First-principles data

With WC, we obtain for Ta2MoLi [Fm-3m] (on the lattice of Ta2MoZn) a density of states at the Fermi energy of 0.829 states/eV per atom.
Calculations on VZr$_2$MoN$_4$ [#99] with GGA-PBE yield a magnetization M of 0.12 μB/atom.
With GGA-PBEsol, we obtain for a two-dimensional crystal of FeBr$_2$ a length of lattice vector a of 3.623 Å, an average nearest-neighbor distance ⟨d$_{NN}$⟩ of 2.572 Å, a thickness between the outermost atoms of 2.992 Å, a shortest Fe–neighbor distance in the first coordination shell of 2.572 Å and a largest Fe–ligand distance in the first coordination shell of 2.572 Å.
With GGA-PBEsol, we obtain for Ga$_2$CS [#156] an electron effective mass of 0.14 mₑ.
With GGA-PBE, we obtain for NbZrN$_2$ [#187] a wavenumber of the lowest-lying optical phonon at the Brillouin zone centre (negative if imaginary) of 155.1 cm⁻¹.
Calculations on In$_2$LaN$_3$ [#164] with GGA-PBEsol yield a single-crystal elastic constant C33 of 262.8 GPa and a single-crystal elastic constant C44 of 62.45 GPa.
As measured, Ta3Si (Pm-3n) has a band gap of 0 eV (A15, a metal, no gap). With DFT-LDA, we obtain for A15 Ta$_3$Si a calculated band gap of 0.00 eV.
Calculations on Ag$_3$V$_4$CaO$_{12}$ [#204] with PBE+U yield a length of lattice vector a of 7.576 Å.